DFT results

Formula	System	Method	Remark	Result
Ru(0001) with a quarter monolayer of atomic oxygen adsorbed at hcp hollows in a (2×2) arrangement	As atom (bonded to 3 Ru of the surface) of reacted AsH3 (split into As (on Ru) and 3 × H (on Ru)), surface coverage 0.99 nm⁻²	r2SCAN ΔSCF on r2SCAN+rVV10 geometries	its lab check passed, but had no case like this; its calibration, in a metal, may not carry over; other products may be lower	As 3d5/2 core-level binding energy relative to E<sub>F</sub> (calibrated against one experimental peak) 40.29 eV
bare GaAs(110)	surface As atom (bonded to H and 3 Ga; 0.4 Å below the adsorbate-free surface's top heavy atom) beside reacted HBr (split into Br (on Ga) and H (on As)), coverage 0.74 per nm²	HSE06 ΔSCF on r2SCAN+rVV10 geometries	its lab check passed, but had no case like this; its calibration, in a metal, may not carry over; other products may be lower	binding energy E<sub>b</sub> of the arsenic 3d5/2 level with respect to the vacuum level of the surface without adsorbates (calibrated to one measured line) 46.55 eV